DFT results

When LaPd4Al3 in C2/m (+2% biaxial strain in the (0001) plane, other dimensions held) is calculated with DFT-r2SCAN, the average nearest-neighbor distance ⟨dNN⟩ is 2.641 Å, the shortest center-to-vertex distance in the La coordination polyhedron is 3.204 Å and the largest La–ligand distance in the first coordination shell is 3.206 Å.
When La2Nb2O7 in C2/m (using the La2Ti2O7 cell parameters) is calculated with DFT-r2SCAN, the average nearest-neighbor distance ⟨dNN⟩ is 1.984 Å and the avg. NN distance at the Nb site (4 neighbors) is 1.901 Å.
We ran DFT-r2SCAN on NiCu6Ge in P-6m2 (on the lattice of PdCu6Ge) and found that its average nearest-neighbor distance ⟨dNN⟩ is 2.572 Å and its avg. NN distance at the Ni site (12 neighbors) is 2.593 Å.
We ran DFT-r2SCAN on Zr2PtNiSi4 in Pm ((100) in-plane biaxial strain of +3%, no out-of-plane cell relaxation) and found that its average nearest-neighbor distance ⟨dNN⟩ is 2.532 Å, its shortest center-to-vertex distance in the Ni coordination polyhedron is 2.406 Å and its largest Ni–ligand distance in the first coordination shell is 2.566 Å.
We ran DFT-r2SCAN on In6NSb2PAs2 in Cm (+2.4% biaxial strain in the (001) plane, other dimensions held) and found that its average nearest-neighbor distance ⟨dNN⟩ is 2.546 Å, its shortest center-to-vertex distance in the Sb coordination polyhedron is 2.775 Å and its largest Sb–ligand distance in the first coordination shell is 2.978 Å.
We ran DFT-PBEsol on ZrMnGe in P-62m (120° magnetically ordered state) and found that its average nearest-neighbor distance ⟨dNN⟩ is 2.588 Å.
We ran HSE06+D3 on C4Cl4S3 in P-1 ((001) in-plane biaxial strain of +1.5%, no out-of-plane cell relaxation) and found that its average nearest-neighbor distance ⟨dNN⟩ is 1.645 Å, its shortest center-to-vertex distance in the Cl coordination polyhedron is 1.682 Å and its largest Cl–ligand distance in the first coordination shell is 2.035 Å.
We ran DFT-r2SCAN on SrCaAsN in Cmcm (using the SrCaAuN cell parameters) and found that its average nearest-neighbor distance ⟨dNN⟩ is 2.525 Å and its avg. NN distance at the As site (2 neighbors) is 2.712 Å.
We ran DFT-r2SCAN on Hf5Mo2 in I4/mmm (using the Ti5Mo2 cell parameters) and found that its average nearest-neighbor distance ⟨dNN⟩ is 2.762 Å and its avg. 1NN shell distance (Hf site) is 2.979 Å.
When Au4AgCuAl2 in R-3m (+4.5% shear strain between [11-20] and [1-100]) is calculated with DFT-r2SCAN, the average nearest-neighbor distance ⟨dNN⟩ is 2.652 Å, the shortest center-to-vertex distance in the Cu coordination polyhedron is 2.618 Å and the largest Cu–ligand distance in the first coordination shell is 2.751 Å.
When ordered Sn0.5Ge0.5Se in Pm (+1.5% axial strain along [010] at fixed cross-section) is calculated with r²SCAN+rVV10, the average nearest-neighbor distance ⟨dNN⟩ is 2.631 Å, the shortest center-to-vertex distance in the Se coordination polyhedron is 2.539 Å and the largest Se–ligand distance in the first coordination shell is 2.781 Å.
We ran DFT-r2SCAN on beta-Mn-type Mo3Al2C (+1.6% axial strain along [111] at fixed cross-section) and found that its average nearest-neighbor distance ⟨dNN⟩ is 2.292 Å and its shortest center-to-vertex distance in the Al coordination polyhedron is 2.559 Å.
When YMnPdGe2 in I-4m2 (using the YMnNiGe2 cell parameters) is calculated with DFT-PBEsol, the average nearest-neighbor distance ⟨dNN⟩ is 2.524 Å and the avg. NN distance at the Pd site (4 neighbors) is 2.415 Å.
We ran DFT-PBEsol on Sr2Au3Ag4 in Fmmm (using the Sr2Pd3Ag4 cell parameters) and found that its average nearest-neighbor distance ⟨dNN⟩ is 2.779 Å and its avg. NN distance at the Au site (8 neighbors) is 2.796 Å.
We ran DFT-HSE06 on AuHg2AlS4 in I-42m (using the AgHg2AlS4 cell parameters) and found that its average nearest-neighbor distance ⟨dNN⟩ is 2.384 Å and its avg. NN distance at the Au site (4 neighbors) is 2.558 Å.
When NiIr5 in Cmmm ((001) in-plane biaxial strain of +2%, no out-of-plane cell relaxation) is calculated with DFT-r2SCAN, the average nearest-neighbor distance ⟨dNN⟩ is 2.692 Å, the shortest center-to-vertex distance in the Ir coordination polyhedron is 2.684 Å and the largest Ir–ligand distance in the first coordination shell is 2.804 Å.
We ran DFT-HSE06 on BaCF in C2/m (+4.5% shear strain between [100] and [010]) and found that its average nearest-neighbor distance ⟨dNN⟩ is 2.188 Å, its shortest center-to-vertex distance in the C coordination polyhedron is 1.251 Å and its largest C–ligand distance in the first coordination shell is 1.251 Å.
We ran DFT-r2SCAN on V6MoFe in P4/mmm ((001) in-plane biaxial strain of +2.4%, no out-of-plane cell relaxation) and found that its average nearest-neighbor distance ⟨dNN⟩ is 2.597 Å, its shortest center-to-vertex distance in the V coordination polyhedron is 2.584 Å and its largest V–ligand distance in the first coordination shell is 3.073 Å.
When PbCd2Se2Te in P3m1 (using the PbSn2Se2Te cell parameters) is calculated with DFT-r2SCAN (remark: doubtful), the average nearest-neighbor distance ⟨dNN⟩ is 2.857 Å.
When CdMn3Se2Te2 in R3m (using the CdZn3Se2Te2 cell parameters) is calculated with DFT-HSE06, the average nearest-neighbor distance ⟨dNN⟩ is 2.573 Å and the avg. NN distance at the Mn site (4 neighbors) is 2.609 Å.
We ran DFT-r2SCAN on MoN in P63/mmc (+3% shear strain between [0001] and [11-20]) and found that its average nearest-neighbor distance ⟨dNN⟩ is 2.129 Å, its shortest center-to-vertex distance in the N coordination polyhedron is 2.111 Å and its largest N–ligand distance in the first coordination shell is 2.241 Å.
We ran DFT-r2SCAN on beta-Pt2Si (+2.25% [0001]/[1-100] shear strain) and found that its average nearest-neighbor distance ⟨dNN⟩ is 2.413 Å, its shortest center-to-vertex distance in the Pt coordination polyhedron is 2.366 Å and its largest Pt–ligand distance in the first coordination shell is 2.892 Å.
When PtCuO2 in P2/m (using the PtAgO2 cell parameters) is calculated with DFT-r2SCAN, the average nearest-neighbor distance ⟨dNN⟩ is 2.044 Å and the avg. NN distance at the Cu site (2 neighbors) is 2.053 Å.
When Ca2YSe3 in P-3m1 (using the Ca2YS3 cell parameters) is calculated with DFT-r2SCAN, the average nearest-neighbor distance ⟨dNN⟩ is 2.809 Å and the avg. NN distance at the Se site (6 neighbors) is 2.812 Å.
When Hf3InO in Cmcm ((001) in-plane biaxial strain of +3%, no out-of-plane cell relaxation) is calculated with DFT-r2SCAN, the average nearest-neighbor distance ⟨dNN⟩ is 2.421 Å, the shortest center-to-vertex distance in the In coordination polyhedron is 2.983 Å and the largest In–ligand distance in the first coordination shell is 3.361 Å.
We ran DFT-HSE06 on CaBi3Fe3TiO12 in R3 (using the SrBi3Fe3TiO12 cell parameters) and found that its average nearest-neighbor distance ⟨dNN⟩ is 1.997 Å and its avg. NN distance at the Ca site (12 neighbors) is 2.848 Å.
We ran DFT-r2SCAN on TiCo4Ga3 in Pmmm (using the MnCo4Ga3 cell parameters) and found that its average nearest-neighbor distance ⟨dNN⟩ is 2.477 Å and its avg. NN distance at the Ti site (8 neighbors) is 2.477 Å.
We ran DFT-r2SCAN on ordered NiZr0.625Ti0.375 in I4/mmm (+1.5% [100]/[001] shear strain) and found that its average nearest-neighbor distance ⟨dNN⟩ is 2.634 Å, its shortest center-to-vertex distance in the Zr coordination polyhedron is 2.587 Å and its largest Zr–ligand distance in the first coordination shell is 3.154 Å.
We ran HSE06+D3 on Zr2TiPtS8 in P2/m (+3.6% axial strain along [010] at fixed cross-section) and found that its average nearest-neighbor distance ⟨dNN⟩ is 2.474 Å, its shortest center-to-vertex distance in the Ti coordination polyhedron is 2.456 Å and its largest Ti–ligand distance in the first coordination shell is 2.478 Å.
We ran DFT-PBEsol on Tl2CuMnCl6 in C2/m (uud spin arrangement) and found that its average nearest-neighbor distance ⟨dNN⟩ is 2.589 Å.
We ran DFT-r2SCAN on MgCdSSe in R3m (on the lattice of MgZnSSe) and found that its average nearest-neighbor distance ⟨dNN⟩ is 2.424 Å and its avg. NN distance at the Cd site (4 neighbors) is 2.496 Å.
When TiPtS2Se2 in P-3m1 ((11-20) in-plane biaxial strain of -2.25%, no out-of-plane cell relaxation) is calculated with r²SCAN+rVV10, the average nearest-neighbor distance ⟨dNN⟩ is 2.453 Å, the shortest center-to-vertex distance in the Pt coordination polyhedron is 2.472 Å and the largest Pt–ligand distance in the first coordination shell is 2.478 Å.